Calculated properties

According to r2SCAN+rVV10, a surface Ir atom (bonded to 9 Ir, and to C of the adsorbate; 1.1 Å below the adsorbate-free surface's top heavy atom) beside intact adsorbed Ru(EtCp)2 on Ir(111), with a quarter layer of O in fcc hollows (2×2) (coverage 0.98 per nm²) (remark: partly dissociated, with a bond stretched by over 18%) has a smallest bond length d(Ir–Ir) of 2.72 angstrom, a longest Ir-Ir bond distance of 2.78 angstrom and an Ir–C bond length to the adsorbate of 2.10 angstrom.